DFT results

1. RhZr3Hf2 (space group Cmmm, No. 65): r2SCAN meta-GGA average volume of hafnium atoms by Bader partitioning 21.1 Å3, average volume of zirconium atoms by Bader partitioning 19.4 Å3, average volume of rhodium atoms by Bader partitioning 25.5 Å3
2. TiLa2N3 (space group C2/c, No. 15): r2SCAN meta-GGA unscreened plasma frequency 1.74 eV, square root of the mean-square Fermi velocity 2.27 ×10⁵ m/s, ρλ 40.0 ×10⁻¹⁶ Ω m², smallest principal plasma frequency 1.39 eV, maximum Drude plasma frequency 2.02 eV, figure of merit ρλ along the optimal transport axis 31.1 ×10⁻¹⁶ Ω m²
3. GaBa3Sb2O9 (space group P-3m1, No. 164): r2SCAN meta-GGA ΔE_f -2.34 eV per atom
4. Zr2FePdSb2 (space group I-42d): r2SCAN meta-GGA Zr-site V_zz -2.42 ×10²¹ V/m², Zr-site field-gradient asymmetry parameter 0.81, Zr NQCC (absolute value) 10.3 MHz, highest pure quadrupole resonance frequency of zirconium 2.81 MHz, Fe-site V_zz 0.44 ×10²¹ V/m², Fe-site field-gradient asymmetry parameter 0.00
5. VKRb2I6 (space group R-3, No. 148): r2SCAN+U+rVV10 shifted to the HSE06 gap long-wavelength refractive index 1.95, high-frequency dielectric constant ε_∞ 3.80, optical constant n at 589 nm 2.27, double refraction at long wavelengths 0.011, birefringence at 589 nm 0.339, optical absorption edge at 1 μm⁻¹ (direct transitions only) 2.04 eV
6. LaIrCuZn (space group R3m): r2SCAN meta-GGA unscreened plasma frequency 4.11 eV, square root of the mean-square Fermi velocity 4.84 ×10⁵ m/s, ρλ 15.8 ×10⁻¹⁶ Ω m², smallest principal plasma frequency 3.20 eV, maximum Drude plasma frequency 4.49 eV, figure of merit ρλ along the optimal transport axis 13.8 ×10⁻¹⁶ Ω m²
7. CaGe2 (space group P-3m1, No. 164): r2SCAN meta-GGA 3d-projected local density of states at the Fermi level per eV per calcium atom 0.19, 4s-projected local density of states at the Fermi level per eV per germanium atom 0.017, 4p-projected local density of states at the Fermi level per eV per germanium atom 0.057
8. ZrNiC (space group P-62m): r2SCAN meta-GGA Zr-site V_zz 1.75 ×10²¹ V/m², Zr-site field-gradient asymmetry parameter 0.89, Zr NQCC (absolute value) 7.43 MHz, highest pure quadrupole resonance frequency of zirconium 2.00 MHz, Ni-site V_zz 2.25 ×10²¹ V/m², Ni-site field-gradient asymmetry parameter 0.93